Simulation summary

| crystal | case | theory | remark | desorption rate constant at 200 °C, log10(k/s⁻¹) | desorption rate constant at 300 °C, log10(k/s⁻¹) | desorption rate constant at 400 °C, log10(k/s⁻¹) |
|---|---|---|---|---|---|---|
| H2O surface species on a NiAl(100) slab with aluminum termination | - | detailed balance with unit sticking on RPBE//rev-vdW-DF2 | the same calculation in rev-vdW-DF2 missed its lab check on binding energies | 10.5 | 11.3 | 11.8 |
| HMe-amd adsorbed on Al-terminated Ni2Al3(10-11) | HMe-amd: N,N'-dimethylacetamidine | detailed balance with unit sticking on optB88-vdW//rev-vdW-DF2 | the same calculation in rev-vdW-DF2 missed its lab check on binding energies | -7.8 | -3.0 | 0.4 |